Calculated properties

non-crystalline SnO2–In2O3 (78 mol% SnO2, 22 mol% In2O3); r2SCAN+rVV10 (remark: a learned potential made the glass; this method failed its lab check; its conductivities tend to be low); κAF at 600 K: 0.893 W/(m K)
non-crystalline Ge14Te73Se13 (at.%); r2SCAN+rVV10 (remark: a learned potential made the glass; this method failed its lab check; its conductivities tend to be low); κAF at 100 K: 0.124 W/(m K); κAF at 150 K: 0.128 W/(m K); κAF at 200 K: 0.129 W/(m K); κAF at 250 K: 0.130 W/(m K); κAF at 400 K: 0.131 W/(m K); κAF at 500 K: 0.131 W/(m K)
non-crystalline (TiO2)0.451(La2O3)0.22(HfO2)0.329; r2SCAN+rVV10 (remark: a learned potential made the glass; this method failed its lab check; its conductivities tend to be low); κAF at 100 K: 0.385 W/(m K); κAF at 150 K: 0.535 W/(m K); κAF at 200 K: 0.647 W/(m K); κAF at 250 K: 0.727 W/(m K); κAF at 400 K: 0.857 W/(m K); κAF at 500 K: 0.898 W/(m K)
non-crystalline (La2O3)0.443(Al2O3)0.296(ZrO2)0.261; r2SCAN+rVV10 (remark: a learned potential made the glass; this method failed its lab check; its conductivities tend to be low); κAF at 100 K: 0.408 W/(m K); κAF at 150 K: 0.559 W/(m K); κAF at 200 K: 0.665 W/(m K); κAF at 250 K: 0.739 W/(m K); κAF at 400 K: 0.853 W/(m K); κAF at 500 K: 0.887 W/(m K)
non-crystalline (ZrO2)0.54(Al2O3)0.248(Ta2O5)0.212; r2SCAN+rVV10 (remark: a learned potential made the glass; this method failed its lab check; its conductivities tend to be low); κAF at 100 K: 0.401 W/(m K); κAF at 150 K: 0.579 W/(m K); κAF at 200 K: 0.715 W/(m K); κAF at 250 K: 0.815 W/(m K); κAF at 400 K: 0.983 W/(m K); κAF at 500 K: 1.04 W/(m K)
non-crystalline (Al2O3)0.261(SiO2)0.392(MgO)0.301(P2O5)0.046; r2SCAN+rVV10 (remark: a learned potential made the glass; this method failed its lab check; its conductivities tend to be low); κAF at 600 K: 1.34 W/(m K)
non-crystalline (ZrO2)0.667(Nb2O5)0.2(La2O3)0.133; r2SCAN+rVV10 (remark: a learned potential made the glass; this method failed its lab check; its conductivities tend to be low); κAF at 600 K: 1.04 W/(m K)
non-crystalline In16As7Te22Se55 (at.%); r2SCAN+rVV10 (remark: a learned potential made the glass; this method failed its lab check; its conductivities tend to be low); κAF at 100 K: 0.139 W/(m K); κAF at 150 K: 0.146 W/(m K); κAF at 200 K: 0.149 W/(m K); κAF at 250 K: 0.150 W/(m K); κAF at 400 K: 0.152 W/(m K); κAF at 500 K: 0.152 W/(m K)
non-crystalline In12Ge17Te71 (at.%); r2SCAN+rVV10 (remark: a learned potential made the glass; this method failed its lab check; its conductivities tend to be low); κAF at 600 K: 0.133 W/(m K)
a-Si22.3La6.2Ti3.8Zr2.1O65.6; r2SCAN+rVV10 (remark: a learned potential made the glass; this method failed its lab check; its conductivities tend to be low); κAF at 100 K: 0.373 W/(m K); κAF at 150 K: 0.502 W/(m K); κAF at 200 K: 0.591 W/(m K); κAF at 250 K: 0.656 W/(m K); κAF at 400 K: 0.771 W/(m K); κAF at 500 K: 0.814 W/(m K)
non-crystalline Si0.94Ca0.06O0.739N0.801; r2SCAN+rVV10 (remark: a learned potential made the glass; this method failed its lab check; its conductivities tend to be low); κAF at 600 K: 1.45 W/(m K)
non-crystalline (HfO2)0.636(ZrO2)0.338(La2O3)0.026; r2SCAN+rVV10 (remark: a learned potential made the glass; this method failed its lab check; its conductivities tend to be low); κAF at 600 K: 1.05 W/(m K)
non-crystalline (SiO2)0.788(Y2O3)0.145(Al2O3)0.067; r2SCAN+rVV10 (remark: a learned potential made the glass; this method failed its lab check; its conductivities tend to be low); κAF at 600 K: 0.960 W/(m K)
non-crystalline (HfO2)0.958(Al2O3)0.042; r2SCAN+rVV10 (remark: a learned potential made the glass; this method failed its lab check; its conductivities tend to be low); κAF at 600 K: 0.995 W/(m K)
amorphous Si88H12 at 2.144 g/cm³; r2SCAN+rVV10 (remark: a learned potential made the glass; this method failed its lab check; its conductivities tend to be low); κAF at 600 K: 0.662 W/(m K)
amorphous Hf84Zr16 oxide; r2SCAN+rVV10 (remark: a learned potential made the glass; this method failed its lab check; its conductivities tend to be low); κAF at 100 K: 0.426 W/(m K); κAF at 150 K: 0.592 W/(m K); κAF at 200 K: 0.719 W/(m K); κAF at 250 K: 0.812 W/(m K); κAF at 400 K: 0.960 W/(m K); κAF at 500 K: 1.01 W/(m K)
non-crystalline (SiO2)0.758(Y2O3)0.242; r2SCAN+rVV10 (remark: a learned potential made the glass; this method failed its lab check; its conductivities tend to be low); κAF at 100 K: 0.401 W/(m K); κAF at 150 K: 0.532 W/(m K); κAF at 200 K: 0.620 W/(m K); κAF at 250 K: 0.683 W/(m K); κAF at 400 K: 0.793 W/(m K); κAF at 500 K: 0.833 W/(m K)
non-crystalline H35C27B20N18 (2.820 g/cm3); r2SCAN+rVV10 (remark: a learned potential made the glass; the glass is under strong stress; this method failed its lab check; its conductivities tend to be low); κAF at 100 K: 0.455 W/(m K); κAF at 150 K: 0.842 W/(m K); κAF at 200 K: 1.21 W/(m K); κAF at 250 K: 1.53 W/(m K); κAF at 400 K: 2.22 W/(m K); κAF at 500 K: 2.50 W/(m K)
amorphous Si76Al24 oxynitride with 16% N; r2SCAN+rVV10 (remark: a learned potential made the glass; this method failed its lab check; its conductivities tend to be low); κAF at 600 K: 1.26 W/(m K)
amorphous Ga17Se55Te28; r2SCAN+rVV10 (remark: a learned potential made the glass; this method failed its lab check; its conductivities tend to be low); κAF at 600 K: 0.146 W/(m K)
non-crystalline (Nb2O5)0.242(SiO2)0.46(GeO2)0.298; r2SCAN+rVV10 (remark: a learned potential made the glass; the cells have voids; this method failed its lab check; its conductivities tend to be low); κAF at 100 K: 0.358 W/(m K); κAF at 150 K: 0.468 W/(m K); κAF at 200 K: 0.539 W/(m K); κAF at 250 K: 0.590 W/(m K); κAF at 400 K: 0.681 W/(m K); κAF at 500 K: 0.713 W/(m K)
non-crystalline (TiO2)0.895(La2O3)0.053(ZrO2)0.053; r2SCAN+rVV10 (remark: a learned potential made the glass; this method failed its lab check; its conductivities tend to be low); κAF at 100 K: 0.491 W/(m K); κAF at 150 K: 0.728 W/(m K); κAF at 200 K: 0.902 W/(m K); κAF at 250 K: 1.03 W/(m K); κAF at 400 K: 1.23 W/(m K); κAF at 500 K: 1.29 W/(m K)
non-crystalline ZnO–SnO2–In2O3 (66.7 mol% ZnO, 27.5 mol% SnO2, 5.8 mol% In2O3); r2SCAN+rVV10 (remark: a learned potential made the glass; this method failed its lab check; its conductivities tend to be low); κAF at 600 K: 0.890 W/(m K)
amorphous Zn50Ga23Sn15W12 oxide; r2SCAN+rVV10 (remark: a learned potential made the glass; this method failed its lab check; its conductivities tend to be low); κAF at 600 K: 0.818 W/(m K)